Calculated properties

MgPtNiAl (space group #216), Al(Ni)^0 center, 32-site supercell, all Δμ = 0 relative to the elemental phases
functional: r2SCAN meta-GGA
formation enthalpy: 0.68 eV

Ba2MgPtO6 (space group #225), V(Ba)^0 center, 30-site supercell, all Δμ = 0 relative to the elemental phases
functional: MACE-MPA-0 (machine-learned potential)
formation enthalpy: 8.15 eV

Ba3MgTaNbO9 (space group #156), V(O)^0 center (next to 1 Mg and 1 Ta), 30-site supercell, all Δμ = 0 relative to the elemental phases
functional: HSE06 hybrid DFT
remark: doubtful: it includes the strain energy of another functional's geometry
formation enthalpy: 6.55 eV

yttrium orthotantalate (space group #31), V(Y)^0 center, 24-site supercell, all Δμ = 0 relative to the elemental phases
functional: r2SCAN meta-GGA
formation enthalpy: 13.31 eV